Simulation summary

[PBE+D3(BJ)] zinc chloride ZnCl2 (R-3m), atomically thin sheet, 4-layer: IP = 7.8 eV
[LDA] MgCdCl4, sheet: IP = 8.2 eV
[PBEsol] (110)-oriented Pt3Cs2S2Se2 surface (Fmm2), t_film = 5.6 Å: IP = 3.5 eV
[PBEsol] (001)-oriented anatase-type ZrO2 surface, t_film = 5.4 Å: IP = 5.9 eV
[HSE06] hafnium zirconium oxide HfZrO4 (P21), (001) facet, t_film = 10.5 Å: IP = 4.7 eV
[PBEsol] H2MgO2, atomically thin sheet: IP = 4.5 eV
[PBEsol+D3(BJ)] (100)-oriented ZnCd2S2Se surface (Imm2), t_film = 8.1 Å: IP = 5.9 eV
[PBE] (111)-oriented cubic CaF2 surface, t_film = 12.7 Å: IP = 8.0 eV [observed: CaF2 (Fm-3m): ionisation energy = 11.96 eV (printed as work function, Fermi energy plus half the gap)]
[RPBE] SnSi3 (R3m), (11-20) surface, 6.1 Å film, hydrogen-capped: IP = 4.7 eV
[r2SCAN] tin germanide SnGe3 (P-3m1), (10-10) facet, H-terminated 7.2 Å slab: IP = 4.5 eV
[PBE] (100)-oriented alpha-CdSO4 surface (Pmn21), t_film = 9.9 Å: IP = 7.6 eV
[PBEsol] beta-Zn2V2O7 (C2/m), (110) surface, 10.1 Å film: IP = 7.6 eV